First-principles data

crystal, space group, case, functional, remark, result
indium-doped wurtzite ZnO (8.33% of the cation sites) with 4.17% compensating cation vacancies, -, "zero stress, one Zn₄₂In₄O₄₈ special quasirandom structure (SQS), single-domain", PBEsol, "the same calculation in r2SCAN+rVV10 missed its lab check; the gap is narrow, which makes responses unsure", "piezoelectric strain coefficient d33 31.2 pm/V; piezoelectric strain coefficient d31 -11.6 pm/V; piezoelectric strain coefficient d15 -12.6 pm/V; d33,f with in-plane substrate clamping, along c 16.26 pm/V"
reaction Pt(PF3)* → Pt* + PF3* on Si-terminated PtSi(011) (axes b < a < c) precovered with 12.7 Pt per nm², -, slab cell with a surface area of 1.58 nm², rev-vdW-DF2, "this method missed its lab check on clean surfaces' barriers; the surface itself rearranges; the layer rearranges into a lower form than its reference; an adsorbed state may be short-lived; the layer has a lower arrangement that the search missed; the barrier may be far too high, as the path may not begin at the reactant's lowest pose; counts from the reactant's rearranged layer; the top may be too high, as its layer is in a higher form than the reactant's; the layer is metastable; only an estimate, as no saddle converged", forward activation barrier from the adsorbed reactant 0.63 eV
gas-phase reaction Zr(OtBu)4 + HF → ZrF(OtBu)3 + tBuOH, -, -, ωB97M-V//PBE0-D3(BJ), not checked against measurements; the saddle lies below the separated products; the reactants first form a complex; the barrier from the reactants' complex may be much higher, "activation Gibbs energy ΔG‡ at 298 K and 1 bar for a single step, with separated reactants as the zero of energy 3 kJ/mol"
"InP(110) surface, no adsorbates or surface termination groups", -, "reaction AlMe3 → AlMe2* + Me* (dissociative adsorption), in-plane supercell area 1.47 nm²", rev-vdW-DF2//r2SCAN+rVV10, r2SCAN+rVV10 missed its lab check on barriers, activation energy with respect to the adsorbed reactant 0.41 eV; E_TS − E(separated reactants) -0.78 eV; activation energy for the back reaction 0.32 eV
cubic zirconium nitride (ZrN), Fm3̄m, interstitial rhenium (Reᵢ) diffusion, optB86b-vdW on r2SCAN geometries, not checked against measurements, activation energy for migration in three dimensions 1.23 eV; highest saddle-point energy along the Re diffusion path relative to bulk Re 11.29 eV
Si(100)-2×1 fully covered by F-Si-Si-F dimers, -, "one impact of a neutral 25 eV Xe atom, normal incidence, aimed 0.1 Å from the highest Si atom, on a line passing 0.59 Å from an F 1.5 Å above the top and 0.10 Å from an Si at the top, slab at 0 K", r2SCAN molecular dynamics, "not checked against measurements; one trajectory, not a mean", "broken-bond count in the slab among the atoms that remain, after relaxation 5; count of newly formed bonds among the remaining slab atoms after relaxation 4"
alpha-quartz SiO2, P3221, "Te on O's site, charge +1, spin 1/2, about C1 symmetry, nucleus: Si with 3 O at 1.59 to 1.60 Å and 1 Te at 2.47 Å, 2.47 Å from the atom with the most spin, mean of 2 alike", PBEsol on HSE06 geometries, the isotropic part lacks core polarization, ²⁹Si isotropic hf coupling (A_xx + A_yy + A_zz)/3 22.2 MHz; axial spin-dipolar term b of the ²⁹Si A-tensor (A∥ = a_iso + 2b) 0.85 MHz
"gallium zinc oxide (amorphous, 1 Ga per 5 Zn)", -, "O atom (bonded to 3 Zn; 3.52 Å from the defect) at an O vacancy holding two H (charge +2; as one H on metal and a hydroxyl; the missing O was bonded to 4 Zn; nearest metals Zn at 1.9 Å, Zn at 1.9 Å, Zn at 2.3 Å, Zn at 2.9 Å and Zn at 3.1 Å)", r2SCAN, "not checked against measurements; a learned potential made the glass; without the cell's charged background, about 0.2 eV higher per unit of positive charge; with the core hole its sign may differ", "ΔE_B(O 1s, initial state) with respect to the pristine-film O average -0.12 eV; O 1s binding energy shift in the initial-state approximation, relative to the same atom without the defect 0.36 eV"
free-standing slab model of the anatase (I41/amd) TiO₂ (101) surface containing 6 cation layers, -, "2×1 cell, bare, 1 Zr_Ti per 39 Å² cell, dopants in the outermost cation layer", one-shot HSE06 on r2SCAN+rVV10 orbitals and geometries, the same calculation in r2SCAN+rVV10 missed its lab check, segregation energy from the film's middle (negative if favorable) -0.124 eV per Zr
monoclinic hafnium oxide, P2₁/c, "silicon-titanium pair (Si_Hf–Ti_Hf), charge -1, C1 symmetry, local vibrational mode: the 2nd highest of 3, mainly a stretch of O-Si", HSE06 at r2SCAN's lattice, "its lab check passed, but had no case like this", harmonic frequency ω 890 1/cm
4H-SiC (P63mc) with Cd on 2.78% of the Si sites (1.3×10²¹ cm⁻³), -, "periodic array of neutral dopants, site beside 4 C (hexagonal), at the undoped r2SCAN lattice, site symmetry 3m, no spin-orbit coupling", HSE06 on r2SCAN geometries, not checked against measurements, calculated undoped host band gap 3.137 eV
adsorbate-free Ru(0001), -, "band of the in-plane vibration of H bonded to three Ru (mixed with the up-and-down vibration of H bonded to three Ru; the higher in wavenumber of 2 such; 3 modes per cell) at the reacting site after the step SiH3* → SiH2* + H* (earlier: SiH4 dissociates at its bond to H), 1.0 nm² per periodic cell", r2SCAN+rVV10, "such values missed their lab check in r2SCAN+rVV10; other bonds also changed, which the equation doesn't show; the product may have lower forms", ν̃_harm of the band's lowest-wavenumber component 742 1/cm; highest harmonic frequency in the band 765 1/cm
FeF₃(011̄2) at its fivefold site, -, "reaction Fe* + F* + HBr(g) → FeBr* + HF(g) at a top Fe atom (originally bonded to 5 F), 1.33 nm² slab cell", rev-vdW-DF2//r2SCAN+rVV10, not checked against measurements; a state may be metastable, reaction energy for uptake of the ligand -0.24 eV
"the aqueous conversion of [CuF4(H2O)2]⁻ (octahedral, triplet) to [CuF4]⁻ (square planar, singlet)", -, balanced by liquid water, ωB97M-V/SMD//B3LYP-D4 with no outer waters, not checked against measurements, standard free energy change ΔG° at 25 °C -3.0 kJ/mol
rutile (titanium dioxide), -, "technetium atom occupying a titanium lattice site, μ_tot(q = 0) = 3 μB, μ_tot(q = -1) = 2 μB", HISS + one-dimensional multiphonon theory with HSE06 coupling, "a lower electronic state was found; depends on the cell's size; such values missed their lab check badly, and real capture can be far faster", electron capture cross section by direct multiphonon emission at 300 K for the defect in charge state 0 6.1e-15 cm²
N diffusion along the coincidence interface of Ru(0001) with Ti-terminated TiN(111), -, "lattices matched 16:13 by surface cells, in-plane rotation 13.9°, TiN lattice strained to fit by 0.3% and 0.3%", RPBE, the same calculation in r2SCAN missed its lab check; an idealized interface, energy of N in the substitutional position above its ground-state configuration there 1.69 eV; energy of the N interstitial relative to the lowest-energy N configuration there 0.00 eV